elemental ruthenium (Ru) (P63/mmc), pair of off-center substitutional F atoms on Ru sites, 96 sites, pair separation 2.34 Å, site-to-site distance 2.65 Å, zero shared host neighbours, one F 2-fold and one 3-fold coordinated by Ru by r²SCAN => change in relaxation volume upon pair formation -1.0 Å^3, maximum host-atom displacement 0.08 Å, lower of the 2 distinct F Bader charges -0.68 e, Bader charge on F (higher of 2 distinct values) -0.67 e, distance from fluorine to the closest ruthenium atom (lesser of 2 distinct values) 2.11 Å, nearest-neighbor F–Ru distance (larger of 2 distinct values) 2.13 Å
Al (Fm-3m), Co-N pair (Co on Al's site and interstitial N), 108-site supercell, 1.96 Å apart, sharing no host neighbours, N beside 3 Al by r²SCAN => change in relaxation volume upon pair formation 1.0 Å^3, maximum host-atom displacement 0.08 Å, Bader charge on Co -1.55 e, minimum Co-Al distance 2.51 Å, Co off-site displacement 0.33 Å, Bader charge on N -2.18 e